Computed values

Mg2NiO3 (space group C2/m) was studied in HSE06, where its ε∞ equals 3.51, its index of refraction (n) equals 1.87, its birefringence equals 0.010, its sub-bandgap reflectance equals 0.092 and its αel equals 6.02 Å³ per formula unit.

BiTeS (space group C2/m) was studied in HSE06 with spin–orbit coupling, where its thermoelectric power of the undoped crystal at 300 K equals -55 uV/K, its thermoelectric power of the undoped crystal at 600 K equals -121 uV/K and its thermoelectric power of the undoped crystal at 900 K equals -141 uV/K.